| formula | symmetry | system | theory | remark | excess energy over the bulk crystal (0 K) [eV/atom] | excess energy per nominal surface area (0 K) [J/m²] |
|---|---|---|---|---|---|---|
| Os2Al3 | I4/mmm | free-standing 0.77 nm diameter [110] nanowire, 15 atoms per repeat, as Al9Os6 | RPBE on rescaled r²SCAN geometries | not checked against measurements | 0.953 | 2.10 |
| Al3 Ir1 | P63/mmc, no. 194 | self-supporting film (orientation (0001), thickness 0.39 nm), 3 atomic layers, both faces Al-terminated and cut 1.32 Å above the next Al/Ir layer | PBEsol on rescaled r²SCAN geometries | not checked against measurements; run without spin, though it may be magnetic | 0.884 | 1.79 |
| Ni (nickel) | Fm-3m, no. 225 | free-standing [111] nanowire (d = 0.56 nm), 14 atoms per repeat | RPBE on rescaled PBEsol geometries | not checked against measurements | 1.063 | 2.16 |
| HfN (hafnium mononitride) | Fm-3m, no. 225 | self-supporting film (orientation (110), thickness 0.48 nm), 3 atomic layers | RPBE on rescaled r²SCAN geometries | not checked against measurements | 0.763 | 2.50 |